compound & symmetry & system & method & surface energy per unit area [J m-2] \\
\hline
GaAlN$_2$ (gallium aluminum nitride) & Pmn2$_1$ & (100) surface, slab thickness = 7.9 Å & PET-OMAD-S+D3(BJ) (machine-learned potential) & 2.54 \\
WTa$_3$O$_8$ (tungsten tantalum oxide) & Cmmm & (010) surface, slab thickness = 7.1 Å & PET-OMat-S (machine-learned potential) & 0.85 \\